A B atom (in B2H6; bonded to 4 H, and to Hf of the surface) of reacted B2H6 (rearranged) on surface-fluorinated monoclinic HfO2(001) bearing 7.6 bridging fluorine atoms per square nanometer (coverage 0.95 per nm²) was studied in PBEsol ΔSCF on r2SCAN+rVV10 geometries (remark: not checked against measurements; one of several forms of this termination; the surface is metastable, as it has a lower form; other products may be lower), where its B 1s XPS chemical shift referenced to the B atom bonded to B and 4 H in the free B2H6 molecule equals -2.75 eV.
Within HSE06 ΔSCF on r2SCAN+rVV10 geometries, a B atom (bonded to 3 H, and to O of the surface) of intact adsorbed BH3 on α-SiO2(0001) (quartz) with 9.7 geminal Si–OH groups per nm² (coverage 0.70 per nm²) (remark: not checked against measurements) is found to have a ΔE_B(B 1s) relative to B bound to 3 H in BH3(g) of -3.17 eV.
Within r2SCAN ΔSCF, the boron-zinc pair (B_{Ga}–Zn_{Ga}) in wurtzite GaN (charge -1, atom: B with 4 N at 1.59 to 1.70 Å, part of the defect) (remark: such values missed their lab check, which had only other elements) is found to have a B 1s BE shift referenced to the boron-on-gallium defect with charge 0 of -0.52 eV, an initial-state B 1s binding-energy shift with respect to the B_Ga defect with charge 0 of -0.53 eV and a final-state component of the B 1s CLS (vs. B_Ga with q = 0) of 0.01 eV.
B on Si's site next to Ti on Hf's site in HfSiO4 in I41/amd (charge -1, atom: B with 4 O at 1.48 to 1.52 Å, part of the defect) was studied in HSE06 ΔSCF on r2SCAN geometries (remark: such values missed their lab check, which had only other elements), where its B 1s BE shift referenced to the boron-on-silicon defect with charge -1 equals 0.13 eV.